Calculated properties

compound  case  functional  remark  result
inward H diffusion at Ru(10-11)  H overlayer of areal density 15.1 nm⁻² (10 atoms per cell), most weakly held atom penetrating from its optimal site on the surface to its optimal site no more than 2.15 Å beneath it, remainder left adsorbed  BEEF-vdW on rescaled rev-vdW-DF2 geometries  not checked against measurements; the saddle leads to a state with another adatom moved  overall activation energy (no ZPE) 1.21 eV
hydroxylated α-cristobalite SiO2(101) with 4.9 single silanols per nm²  reaction O-MoCl4* + MeOH → O-MoCl3(OMe)* + HCl (co-reactant's ligand exchange; following O-H* + MoCl5 → O-MoCl4* + HCl; the grafted Mo is bonded to one O of the surface), in-plane supercell area 1.63 nm²  HSE06-D3(BJ)//r2SCAN+rVV10  r2SCAN+rVV10 missed its lab check on barriers; the path ends above the lowest product, and the step's own rise may be far lower; the saddle may be that of another motion  maximum uphill energy along the full pathway through desorption, from any state to any later one 1.25 eV
outward diffusion of N at the Cu(110) surface  1.8 N atoms/nm², from its most stable site 2.15 to 4.3 Å deep to that up to 2.15 Å deep  BEEF-vdW on rescaled rev-vdW-DF2 geometries  the same calculation in rev-vdW-DF2 missed its lab check; a whole plane shifted sideways, so it may depend on the slab's size  overall activation energy (no ZPE) 0.64 eV
amorphous AlOF  ligand transfer F* + SiHCl(CH3)2 → H* + SiFCl(CH3)2, which hands H to a top Al atom (originally bonded to 4 F and 2 O), 1.39 nm² slab cell  RPBE//r2SCAN+rVV10  r2SCAN+rVV10 missed its lab check on barriers; a lower path may exist; includes a rearrangement after desorption; one site of one small amorphous model; the barrier may be largely the molecule's release from another site; the starting site has a lower form  effective activation energy Ea,eff (largest uphill climb from any state to a later one, desorption included) 1.94 eV
monoclinic HfO2(-111) ALD starting surface with 2.3 terminal hydroxyls and 2.3 bridging hydroxyls (OH) per nm²  reaction O-H* + O-Hf(OtBu)3* → (O)2Hf(OtBu)2* + tBuOH (later ligand exchange; following O-H* + Hf(OtBu)4 → O-Hf(OtBu)3* + tBuOH; the grafted Hf is bonded to two O of the surface), in-plane supercell area 1.31 nm²  r2SCAN+rVV10  this method missed its lab check on barriers; a higher saddle may lie on the way; a lower path may exist; may be largely strain; other bonds change too; the saddle may be that of another motion  maximum uphill energy along the full pathway through desorption, from any state to any later one 2.16 eV
pristine GaAs(110)  etch step *AsH2 + *AsH → *As + AsH3(g) (AsH3 forming from AsH2 and a neighbouring AsH; once the site has reacted with 3 HBr), A_cell = 1.35 nm²  RPBE//r2SCAN+rVV10  not checked against measurements; a better way to the gas may need less; the initial surface may have a lower form  largest forward energy span between any two states of the reaction profile, including desorption 0.63 eV
Si(100)-(2×1):H, one H per surface dimer atom  reaction Si-H* + FeCp2 → Si-Fe(C5H5)* + CpH (ligand exchange on a hydrogen-ended surface), in-plane supercell area 1.18 nm²  HSE06-D3(BJ)//r2SCAN+rVV10  not checked against measurements; a spin crossing wasn't calculated; its electronic state is in doubt  maximum uphill energy along the full pathway through desorption, from any state to any later one 2.16 eV
inward diffusion of B at the stepped Rh(211) surface  1.4 B atoms/nm², from its most stable site on the surface to that up to 2.15 Å deep  BEEF-vdW on rescaled rev-vdW-DF2 geometries  not checked against measurements  overall activation energy (no ZPE) 0.91 eV
outward diffusion of B at the Al-terminated NiAl(100) surface  1.5 B atoms/nm², from its most stable site 2.15 to 4.3 Å deep to that up to 2.15 Å deep  RPBE on rescaled rev-vdW-DF2 geometries  not checked against measurements; run without spin, though it may be magnetic; a lower route may have been missed  overall activation energy (no ZPE) 0.23 eV
inward diffusion of O at the stepped Ir(211) surface  the most weakly bound atom of an adsorbed layer of 5.5 O atoms/nm² (4 per cell), with the others left on the surface, from its most stable site up to 2.15 Å deep to that 2.15 to 4.3 Å deep  RPBE on rescaled rev-vdW-DF2 geometries  not checked against measurements  overall activation energy (no ZPE) 3.16 eV
outward migration of N at the tetragonal MoSi2(110) surface with mixed Mo/Si termination  adsorbate density 9.3 N nm⁻² (5/cell), subsurface-to-surface path of the weakest-bound atom between its lowest-energy sites, initial depth up to 2.15 Å, remaining adsorbates on the surface  BEEF-vdW on rescaled rev-vdW-DF2 geometries  not checked against measurements; the layer reconstructs the surface, and other reconstructions may be lower; a whole plane shifted sideways, so it may depend on the slab's size  overall activation energy (no ZPE) 1.89 eV
C out-diffusion at the Al/Ru-terminated RuAl(110) surface  C areal density 1.3 nm⁻², from the energetically preferred site 2.15–4.3 Å below the surface to that in the top 2.15 Å  rev-vdW-DF2  not checked against measurements  overall activation energy (no ZPE) 1.34 eV; shift in activation energy due to zero-point vibrations -0.03 eV; attempt frequency ν0 (T = 300 °C) 9.7e+12 s⁻¹
fluorinated ZnO(10-10) in the wurtzite structure, 11.9×10¹⁴ F/cm²  ligand transfer F* + SiHCl3 → Cl* + SiHFCl2, which hands Cl to a top Zn atom (originally bonded to 4 F and 1 O), 1.34 nm² slab cell  rev-vdW-DF2//r2SCAN+rVV10  r2SCAN+rVV10 missed its lab check on barriers; a higher saddle may lie on the way; a more strongly bound state lies off this path; includes a rearrangement after desorption; the saddle covers only a later part of the step; the surface is metastable, as it has a lower form  effective activation energy Ea,eff (largest uphill climb from any state to a later one, desorption included) 0.68 eV
fluorinated α-Al2O3(0001), with 10.2 F per nm²  ligand transfer F* + Al(CH3)3 → CH3* + AlF(CH3)2, which hands CH3 to a top Al atom (originally bonded to 2 O and 2 F; already with 2 CH3 in place of as many F), 1.37 nm² cell  HSE06-D3(BJ)//r2SCAN+rVV10  r2SCAN+rVV10 missed its lab check on barriers; a lower path may exist; other bonds change too; the barrier may be largely the molecule's release from another site; the product has a lower form; the starting surface has a lower form  effective activation energy Ea,eff (largest uphill climb from any state to a later one, desorption included) 4.15 eV
outward diffusion of O at the Ni/Si-terminated NiSi(010) surface  axes b < a < c, the most weakly bound atom of an adsorbed layer of 5.2 O atoms/nm² (3 per cell), with the others left on the surface, from its most stable site up to 2.15 Å deep to that on the surface  rev-vdW-DF2  not checked against measurements; a whole plane shifted sideways, so it may depend on the slab's size; metastable, as a structure with a displaced host atom lies lower; a lower route may have been missed  overall activation energy (no ZPE) 0.37 eV; shift in activation energy due to zero-point vibrations -0.04 eV; attempt frequency ν0 (T = 300 °C) 1e+13 s⁻¹
inward diffusion of N at the Mo(111) surface  the most weakly bound atom of an adsorbed layer of 5.8 N atoms/nm² (3 per cell), with the others left on the surface, from its most stable site on the surface to that up to 2.15 Å deep  rev-vdW-DF2  not checked against measurements  overall activation energy (no ZPE) 2.54 eV; shift in activation energy due to zero-point vibrations 0.01 eV; attempt frequency ν0 (T = 300 °C) 4.3e+12 s⁻¹